Simulation summary

Within hybrid DFT (HSE06), a (10-11)-oriented surface of Pd2Pt3Zn4 [P-3m1] (10.1 Å thin film) is found to have a work function of 4.37 eV.
Ti4Cr2C3N3 [P3m1] was studied in DFT (PBEsol), where its density of states within about 0.4 eV of the Fermi level equals 0.416 states/eV per atom, its spin polarisation near the Fermi level equals 25.04 % and its largest spin moment on one atom equals 2.035 μB.
Within DFT (r2SCAN), AuCa2Ge2 [C2/m] is found to have a lattice constant a of 10.73 Å, a lattice constant b of 4.458 Å, a lattice constant c of 10.78 Å, a density of 6.192 g/cm³, a mean distance to the nearest neighbour of 2.770 Å and a β of the conventional cell of 118.5 °.
A (100)-oriented surface of AlAs3BGa [Imm2] (7.5 Å thin film) was studied in DFT (PBEsol) (remark: doubtful), where its work function equals 4.69 eV.
Within MACE-MPA-0+D3(BJ) (machine-learned potential), neutral antisite Sn on the Pt sublattice (SnPt) (next to 6 Se) in Pt2S2Se4Sn [Cm] (relative to the pure elements, supercell of 36 atoms) is found to have a defect formation energy of 0.12 eV.
Within DFT (r2SCAN), a neutral vacant Pd site (VPd) (next to 4 Mg and 8 Pd) in MgPd6Ta [P4/mmm] (relative to the pure elements, supercell of 32 atoms) is found to have a defect formation energy of 1.74 eV.
A Na atom occupying a Ca lattice site (NaCa) (5-fold site) in Au2Ca4Ge [R-3m] (Na doping level: 25%) was studied in DFT (r2SCAN) (remark: doubtful: the average over energy may be far from the value at the Fermi level itself, and can even change the other way), where its density of states within about 0.4 eV of the Fermi level equals 0.337 states/eV per atom.
CdCu2O3 [P2/m] was studied in PBEsol+D3(BJ), where its density of states within about 0.4 eV of the Fermi level equals 0.312 states/eV per atom.
Within DFT (r2SCAN), F4Fr2Mg [I4/mmm] is found to have a mean electron mass of 0.37 m_e.
VNbO4 [C2/m] was studied in PET-OMat-S (machine-learned potential), where its shear modulus (Hill average) equals 54.42 GPa, its Young's modulus (Hill average) equals 146.1 GPa, its Poisson's ratio (Hill average) equals 0.342, its longitudinal speed of sound in a polycrystal equals 7.288 km/s, its transverse speed of sound in a polycrystal equals 3.568 km/s and its elastic Debye temperature equals 501.6 K.
Within PET-OMAD-S+D3(BJ) (machine-learned potential), a neutral vacant Te site (VTe) (site 2 of 5) in Sb4SeTe5 [Cm] (relative to the pure elements, supercell of 30 atoms) is found to have a defect formation energy of 1.44 eV.
The (100) surface of In3P2As [C2] (6.3 Å film) was studied in evGW0@r2SCAN, where its calculated smallest direct gap equals 1.815 eV.
Within hybrid DFT (HSE06), a Pb atom occupying a Bi lattice site (PbBi) (site 2 of 2) in Bi4GeSe7 [P-3m1] (1 out of 12) (remark: doubtful: it includes the strain energy of another functional's geometry) is found to have a substitution energy of 0.55 eV.
MoTa5 [Cmmm] was studied in N12, where its volume equals 17.3 Å³/atom.
Within vdW-DF-C09, Cu3Pt2 [P42/m] (remark: doubtful: it includes the strain energy of another functional's geometry) is found to have an energy of formation of -0.08 eV/atom.
CaPb4Te5 [I4/m] was studied in hybrid DFT (HSE06), where its lattice constant a equals 10.28 Å, its lattice constant c equals 6.491 Å, its density equals 7.302 g/cm³, its mean distance to the nearest neighbour equals 3.228 Å and its mean distance from Te to its 6 nearest neighbours equals 3.248 Å.
Within DFT (PBEsol), Si10TaV2W2 [I4/mmm] is found to have a density of states within about 0.4 eV of the Fermi level of 0.286 states/eV per atom.
A neutral vacant S site (VS) (site 1 of 3) in AlGd3MgS7 [P63] (24-atom supercell) was studied in PBEsol+SOC (remark: doubtful), where its net spin moment of the cell equals 41.72 μB, its largest spin moment on one atom equals 6.731 μB and its largest orbital moment on one atom, in size equals 0.058 μB.
Pb substituting for Na (site 2 of 2) in Na2BiInSe4 [P2/m] (25% Pb) was studied in TM, where its calculated widest gap near the Fermi level equals 0.245 eV and its calculated gap between filled and empty levels equals 0.000 eV.
Within DFT (PBEsol), an O atom occupying a N lattice site (ON) (site 3 of 4) in In2N8Sc3Y3 [R-3m] (1 out of 24) is found to have a substitution energy of -3.01 eV.
A (010)-oriented surface of InMgSr3 [Cmcm] (11.0 Å thin film) was studied in r2SCAN+SOC, where its surface energy equals 0.34 J/m2.
A (001)-oriented surface of tetragonal potassium tetrahydridoborate (16.3 Å thin film) was studied in hybrid DFT (HSE06), where its calculated band gap equals 6.93 eV.
Within DFT (PBEsol), Cr3FeNb2 [R-3m] is found to have a density of states within about 0.4 eV of the Fermi level of 1.301 states/eV per atom, a spin polarisation near the Fermi level of 6.16 % and a largest spin moment on one atom of 0.922 μB.
A two-dimensional crystal of ClSbSe [C2/m] (layer count 1) was studied in HSE06+D3, where its cleavage energy equals 0.19 J/m2.
Fe substituting for Pd in PdNiGa [P4/nmm] (1 in 8) was studied in DFT (r2SCAN) (remark: doubtful), where its substitution energy equals 1.22 eV.
A (001)-oriented film of Cu5Pt6Sb (approximately 12 Å thick, indexed in the ordered unit cell, with Au on the outermost Cu sites) was studied in hybrid DFT (HSE06), where its density of states within about 0.2 eV of the Fermi level equals 0.308 states/eV per atom.
Neutral interstitial Br (Br_i) in Br4Cs3Rb [I4/mmm] (32-atom supercell) was studied in DFT (r2SCAN), where its largest shift of a host atom equals 0.690 Å.
Within DFT (PBEsol), a (001)-oriented surface of MnSe8Ti4 [F-43m] (5.2 Å thin film) is found to have a mean distance to the nearest neighbour of 2.433 Å, a distance between the film's outermost nuclei of 3.002 Å and a shortest distance between two atoms of 2.408 Å.
Within TM, a Nb atom occupying a vanadium lattice site (Nb_V) (site 1 of 2) in Cr5V3 [Cmmm] (1 out of 12) is found to have a density of states within about 0.4 eV of the Fermi level of 0.802 states/eV per atom.
A (101)-oriented surface of Sn2Ta [I4/mcm] (6.5 Å thin film) was studied in r2SCAN+SOC (remark: doubtful: the cells may differ in a second way, such as a distortion that only some of them made, so their differences needn't come from the stated change), where its surface energy equals 1.06 J/m2.
Within DFT (PBEsol), MgO6Sn4Zn [Pm] is found to have an energy of formation of -1.43 eV/atom.
A neutral Al vacancy (next to 3 Ag and 9 Al) in TiAgAl3 [R3m] (35-atom cell) was studied in DFT (r2SCAN), where its density of states within about 0.4 eV of the Fermi level equals 0.570 states/eV per atom.